Simulation summary

Calculations on a vacancy of O next to a vacancy of O in monoclinic HfO2 (P21/c) (on the O site with 4 Hf neighbours at a mean 2.20 Å and the O site with 4 Hf neighbours at a mean 2.20 Å, net spin 0 μB at charge -2 and 1 μB at charge -3) with DD-r2SCAN (remark: the spin is unsure; a lower electronic state was found; the host also self-traps holes; such values missed their lab check) yield a photoluminescence linewidth at 0 K for recombination of a valence-band hole with the defect in charge state -3 of 0.43 eV.

Calculations on O on As's site next to a vacancy of As in zinc-blende GaAs (F-43m) (net spin 1 μB at charge -1 and 0 μB at charge -2, in a metastable form at charge -1) with DD-r2SCAN (remark: one charge is never the lowest (negative U); the same atoms are lower as another defect; such values missed their lab check) yield a lattice relaxation energy in charge state -1, starting from the relaxed structure of charge state -2 of 0.38 eV and a lattice relaxation energy in charge state -2, starting from the relaxed structure of charge state -1 of 0.56 eV.

With RPBE//r2SCAN+rVV10, we obtain for the reaction ZrCl4 → ZrCl3* + Cl* (dissociative adsorption) on bare Ge(100)-p(2×2), buckled-dimer reconstruction (slab model with a 1.28 nm² lateral cell) (remark: r2SCAN+rVV10 missed its lab check on barriers) a ΔE‡ (from the adsorbed state) of 0.18 eV, a ΔETS with reactants at infinite separation as reference of 0.11 eV and a backward reaction barrier of 0.01 eV.

Calculations on GaSb (F-43m) with Hg on 3.12% of the Ga sites (5.5×10²⁰ cm⁻³) (periodic array of neutral dopants, at the undoped r2SCAN+rVV10 lattice, no spin-orbit coupling) with TASK on r2SCAN geometries (remark: the same calculation in HSE06 missed its lab check) yield a calculated doping-induced band gap change between the host-like band edges of -0.078 eV.

Calculations on the reaction Zr(MeCp)2* → Zr(MeCp)* + (MeCp)* on Si-terminated ZrSi2(021) (axes c < a < b) with rev-vdW-DF2 (remark: this method puts whole depositions too far uphill) yield a reaction energy with each species adsorbed separately of -0.33 eV.

Calculations on the band of the bend of OH bonded to Si (the 2nd highest in wavenumber of 3 such; one mode per cell) at the reacting site after the step O-H* + Si(nPr)(OMe)3 → O-Si(OMe)3* + C3H8 on α-cristobalite SiO2(101) with 4.9 single silanols per nm² (1.6 nm² cell) with rev-vdW-DF2 (remark: not checked against measurements; the product may have lower forms) yield an absolute IR intensity A per cell (E-field perpendicular to the surface) of 2.7 km/mol.

Calculations on an O atom (bonded to 1 In and 3 Zn; to 2 In and 3 Zn without the defect; 2.66 Å from the defect) at an O vacancy holding one H (charge +1; as H on metal; the missing O was bonded to 4 Zn; nearest metals Zn at 1.9 Å, Zn at 1.9 Å, Zn at 2.1 Å, Zn at 2.6 Å and Zn at 3.2 Å) in a-InZnO (In:Zn = 1:5) with LAK on r2SCAN geometries (remark: such values missed their lab check; a learned potential made the glass) yield a C_Q(¹⁷O) of 1.25 MHz.

With r2SCAN on HSE06 geometries, we obtain for a defect pair of a substitutional Bi dopant and a substitutional Se dopant in diamond cubic elemental silicon (charge 0, spin 1/2, about C3v symmetry, nucleus: Si with 4 Si at 2.36 Å, 3.66 Å from the atom with the most spin, mean of 6 alike) (remark: probably depends on the cell's size) a spin-up minus spin-down electron count in the atom's Voronoi cell of 0.012 electrons.

Calculations on cleavage on the (111) plane of indium monophosphide (F4̄3m) (fracture surfaces ending in In and P layers respectively, originally 2.56 Å apart) with r2SCAN yield a largest local moment μ_max for a cleavage gap opened by 1.9 Å without relaxation of 0.13 Bohr magnetons, a largest local moment μ_max for a cleavage gap opened by 2.6 Å without relaxation of 0.18 Bohr magnetons and a largest local moment μ_max for a cleavage gap opened by 3.6 Å without relaxation of 0.20 Bohr magnetons.

Calculations on interstitial Bi diffusion in Ta₄N₅ (I4/m) with r2SCAN (remark: not checked against measurements; a lower path may be missing) yield a migration barrier Em (∥ [001]) of 4.86 eV, an Em (3D), upper bound of 5.01 eV, a solution energy at the highest saddle point, relative to bulk Bi of 12.75 eV and a diffusion barrier between interstitial sites, excluding paths that rest on a host atom's site of 4.40 eV.

Calculations on an isolated Sb adatom on Cu(110) with RPBE (remark: not checked against measurements) yield an atomic adsorption energy with respect to the isolated atom (negative means binding) of -3.374 eV.

Calculations on an O atom (bonded to 2 Ga and 2 Zn; 3.02 Å from the defect) at an O vacancy (charge +2; the missing O was bonded to 2 Ga and 1 Zn; nearest metals Ga at 2.0 Å, Ga at 2.3 Å, Zn at 2.5 Å, Ga at 3.1 Å and Ga at 3.4 Å) in amorphous Ga-Zn oxide (Ga:Zn = 2:1) with r2SCAN (remark: such values missed their lab check; a learned potential made the glass; includes a lasting rearrangement of the glass) yield a C_Q(¹⁷O) of -3.97 MHz and a η (EFG) of 0.41.